Computed values

r2SCAN+rVV10 gives the reaction S-S + CH3OH → S-OCH3 + H-S of one molecule with one S-S bond in GeS₂ in non-crystalline form (at one 2.05 Å bond picked as typical, with the attacked S bonded to 1 S and 1 Ge, and the leaving S to 1 S and 1 Ge at an angle of 101° to the bond, with the molecule beside it, before it reacts) (remark: a learned potential made the glass) a distance from the attacked S to the leaving S of 2.06 Å, a distance from the attacked S to the molecule's O of 3.20 Å, a distance from the molecule's O to the transferred H of 0.97 Å and a distance from the leaving S to the transferred H of 3.38 Å.
HSE06 predicts that an arsenic–antimony defect pair (As_Ge–Sb_Ge) in diamond-cubic Ge in No. 227 (minimum-energy configuration at every charge state) (remark: the pair may not be bound) has a transition level above valence band (+2/0) of 0.44 eV, a pressure coefficient of the transition level's height above the valence band (+2/0) of -9 meV/GPa and a pressure coefficient of the transition level's depth below the conduction band (+2/0) of 59 meV/GPa.
HSE06 on r2SCAN geometries gives an O atom (bonded to 3 Ga at 1.84 to 1.93 Å) (the higher in coupling of 2 such) in amorphous Ga2O3 (defect-free, quenched sample 7) (remark: such values missed their lab check; a learned potential made the glass) a quadrupole coupling C_Q of ¹⁷O of 5.77 MHz.
DD-PBE0 on HSE06 geometries gives a carbon–calcium defect pair (C_N–Ca_Al) in wurtzite AlN (charge -1, spin 1/2, about C3v symmetry, nucleus: N with 4 Al at 1.87 to 1.90 Å, 2.86 Å from the atom with the most spin, mean of 3 alike) an isotropic ¹⁴N hyperfine coupling a of 8.49 MHz, an axial ¹⁴N hyperfine coupling b (A∥ = a + 2b) of 2.35 MHz, a quadrupole coupling eQVzz/h of ¹⁴N of 0.22 MHz and a net spin on the atom (in its Voronoi cell) of 0.043 electrons.
r2SCAN+rVV10//rev-vdW-DF2 gives the reaction MoOCl4* → MoCl4* + O* on Mo(321) precovered with 7.2 CH3 per nm² (1.11 nm² cell) (remark: the same calculation in rev-vdW-DF2 missed its lab check on clean surfaces' barriers; the layer rearranges into a higher form than its reference, and a lower one may exist; the barrier may be too high, as the path starts above the reactants' lowest state; the search may have missed a lower arrangement of the layer) an activation barrier from the adsorbed reactant of 1.64 eV.
rev-vdW-DF2//r2SCAN+rVV10 gives the reaction Zr(acnac)* + 3 F* → Zr vacancy + ZrF3(acnac)(g) (acnac = 4-iminopent-2-en-2-olate) at a top Zr atom (originally bonded to 6 F) on (100) surface of β-ZrF₄ (in-plane supercell area: 1.54 nm2) (remark: not checked against measurements) a desorption energy of the etch product of 3.30 eV.
HSE06 predicts that a rhodium-on-aluminum substitution (Rh_Al) in corundum (Al₂O₃) (charge +2, spin 1, about C1 symmetry, nucleus: O with 4 Al at 1.85 to 2.02 Å, 3.48 Å from the atom with the most spin, mean of 2 alike) has an isotropic ¹⁷O hyperfine coupling a of -1.86 MHz, an axial ¹⁷O hyperfine coupling b (A∥ = a + 2b) of -1.99 MHz, a quadrupole coupling eQVzz/h of ¹⁷O of 2.12 MHz, a field-gradient asymmetry η of 0.60, a net spin on the atom (in its Voronoi cell) of 0.019 electrons and a net s spin on the atom (in its PAW sphere) of 0.001 electrons.
r2SCAN+rVV10 gives a C atom (bonded to H and 2 C, and to Ru of the surface; one of 4 alike) of intact adsorbed CpH on bare Ru(0001) (coverage 0.99 per nm²) a bond length C-H of 1.08 Å, a shortest bond length C-C of 1.43 Å, a longest bond length C-C of 1.52 Å, a bond length C-Ru (to the surface) of 2.17 Å and a height above the adsorbate-free surface's top heavy atom of 2.2 Å.
optB88-vdW//rev-vdW-DF2 gives MoH2Cp2 adsorbed on Si-terminated tetragonal MoSi2(112) precovered with 4.8 I per nm² (periodic surface cell of 1.65 square nanometres) (remark: the same calculation in rev-vdW-DF2 missed its lab check on clean surfaces; the surface itself rearranges; the layer rearranges into a higher form than its reference, and a lower one may exist; an adsorbed state may be short-lived) a change in adsorption energy from the clean surface (positive if weaker) of 0.53 eV.
HSE06 gives N on Si's site with added H near the interface of nitrided SiO2 on 4H-SiC(11-20) (2.3 Å into the 4H-SiC from interface 1) (remark: one site in one model; a metastable level; the passivant doesn't stay bonded at the defect; includes a wider rearrangement of the stack; its depth differs with its charge; this method missed its lab check) a transition level above valence band of 4H-SiC (+2/+1) of 1.32 eV and a transition level above valence band of 4H-SiC (+1/0) of 0.61 eV.
r2SCAN predicts that an O atom (bonded to 4 Zn at 1.88 to 2.00 Å) in amorphous In-Zn-O with In:Zn = 1:3 (quenched structure 6, no defects) (remark: such values missed their lab check; a learned potential made the glass) has a quadrupole coupling C_Q of ¹⁷O of 1.64 MHz and a field-gradient asymmetry η of 0.20.
r2SCAN predicts that GaSb (F-43m) with Zn on 6.25% of the Ga sites (1.1×10²¹ cm⁻³) (periodic array of neutral dopants, at the undoped r2SCAN+rVV10 lattice, no spin-orbit coupling) (remark: not checked against measurements) has a Fermi level below the valence band edge (undoped host with as many holes in rigid bands) of 0.388 eV and a density of states at the Fermi level (undoped host with as many holes in rigid bands) of 4.8e+21 per eV per cm³.
r2SCAN+rVV10 predicts that one N2 molecule in Na₂Si₂O₅ in non-crystalline form (min.-energy site, 1 cell, d(center–nearest atom) = 1.07 Å in pristine glass, min. contact d(N···Na) = 2.51 Å) (remark: not checked against measurements; a learned potential made the glass; bonds of the glass change) has a solution energy (from the free gas, negative if bound) of 0.17 eV and a zero-point correction to the solution energy of 0.05 eV.
r2SCAN gives an O atom (bonded to 2 Ga and 1 Zn; 1.69 Å from the defect) at an O vacancy (charge 0; the missing O was bonded to 2 Ga and 1 Zn; nearest metals Zn at 1.5 Å, Ga at 1.8 Å, Ga at 2.1 Å, Zn at 3.1 Å and Zn at 3.3 Å) in amorphous In-Ga-Zn-O (In:Ga:Zn = 1:1:2) (remark: not checked against measurements; a learned potential made the glass; includes a lasting rearrangement of the glass; with the core hole its sign may differ) an initial-state O 1s binding-energy shift (relative to its element's mean in the defect-free film) of -0.02 eV and an initial-state O 1s binding-energy shift (relative to the same atom without the defect) of 0.15 eV.
r2SCAN ΔSCF gives Al on B's site next to N on B's site in h-BN in P63/mmc (at the measured lattice, charge +2, atom: Al with 4 N at 1.74 to 1.99 Å, part of the defect) (remark: such values missed their lab check, which had only other elements) a core-level Al 2p binding-energy shift (relative to Al on B's site at charge 0) of 2.54 eV, an initial-state part of the Al 2p shift (relative to Al on B's site at charge 0) of 2.58 eV and a final-state (screening) part of the Al 2p shift (relative to Al on B's site at charge 0) of -0.04 eV.
r2SCAN on HSE06 geometries predicts that a carbon–titanium defect pair (C_Si–Ti_Si) in β-Si₃N₄ (charge +1, spin 1/2, about C1 symmetry, nucleus: N with 3 Si at 1.73 Å, 2.8 Å from the atom with the most spin) has a quadrupole coupling eQVzz/h of ¹⁴N of -2.21 MHz and a net spin on the atom (in its Voronoi cell) of 0.019 electrons.
HSE06 gives a fluorine–magnesium defect pair (F_O–Mg_Al) in rhombohedral LaAlO₃ (minimum-energy configuration at every charge state) (remark: rough, as the host's stress is far from linear; not checked against measurements) a pressure coefficient of the transition level's height above the valence band (+2/+1) of -9 meV/GPa and a pressure coefficient of the transition level's depth below the conduction band (+2/+1) of 0 meV/GPa.
RPBE//rev-vdW-DF2 gives the breakup of surface-bound HCOOH into adsorbed HCO and OH fragments on the (111) face of iridium already carrying 2.9 PF₃ per square nanometer (periodic surface cell of 1.03 square nanometres) an activation barrier from the adsorbed reactant of 0.77 eV, a reverse activation barrier from the separately adsorbed products of 0.28 eV and an energy of the transition state less that on the clean surface, both relative to the gas of 0.17 eV.
RPBE on r2SCAN+rVV10 geometries predicts that a shorted capacitor of polar (Pca21) Hf0.5Zr0.5O2 (111) between Ru(0001) electrodes (6 cation planes thick, ordered alloy, hcp Ru strained to fit the film, abrupt single-domain model, polarization counted from cubic fluorite, with Sn in place of all the outermost cations at its top interface, polarized toward the top interface) (remark: not checked against measurements) has a shift of the top interface's electron barrier from the stoichiometric interface's of 0.15 eV.
r2SCAN on r2SCAN+rVV10 geometries gives a surface Ta atom (bonded to 10 Ta, and to O of the adsorbate; 0.1 Å above the adsorbate-free surface's top heavy atom; one of 4 alike) beside reacted H2O2 (split into 2 × OH (on Ta)) on pristine Ta(110) (areal coverage of 0.81 per square nanometer) (remark: other products may be lower) a Bader charge of Ta (ground state) of 0.10 e, a Bader charge of Ta (with the core hole, counting its charge) of -0.58 e and a range of the initial-state Ta 4f7/2 shifts over the like atoms (highest less lowest) of 0.18 eV.
r2SCAN+rVV10 gives the band of the bend of OH bonded to Si (mixed with the motion of the slab's own bonds; the 3rd highest in wavenumber of 3 such; one mode per cell) at the reacting site before the step O-H* + SiMe3(NEt2) → O-SiMe2(NEt2)* + CH4 on amorphous SiO₂ surface model (OH coverage = 4.1 nm⁻²) (slab model with a cell area of 1.5 nm²) (remark: one small patch, and a learned potential made the glass; less sure, as it couples to atoms that were held) a share of the named motion in the band of 69 %.
HSE06 on r2SCAN+rVV10 geometries gives wurtzite-structure AlN containing 12.5 at.% beryllium and 12.5 at.% germanium relative to total cations (0 GPa, one Al₃₆Be₆Ge₆N₄₈ quasirandom supercell, lowest of the unconstrained ferroelectric switching paths found, 48 formula units) a calculated band gap (at the transition state) of 4.1 eV.
rev-vdW-DF2 predicts that SiHCl₃ adsorbed on the Rh(100) surface (remark: some starts fell apart, so it may be short-lived) has a shortest bond from adsorbate Cl to surface Rh of 2.67 Å, a longest Cl-Si bond length within the adsorbate of 2.06 Å and a Si-H bond length within the adsorbate of 1.48 Å.
PBEsol (partly with r2SCAN force constants) + T-matrix and Boltzmann transport gives the gold interstitial (Auᵢ) in zinc blende Ge₀.₅Si₀.₅ (ordered model, q = +1, n_def = 1×10²⁰ cm⁻³, without phonon-carrier scattering) (remark: the same calculation in r2SCAN missed its lab check on dopants that give free carriers; may not be converged in the phonon mesh; the real, disordered material conducts heat much less well; rough, as an atom is too loosely held to be harmonic) a lattice thermal conductivity at 300 K (with only the defect's force-constant change, as if it had no mass) of 48.9 W/(m K).